Computed values

* Al2ScYO6 (space group P-3m1): PBEsol m_h* (harmonic average over directions) 1.147 m0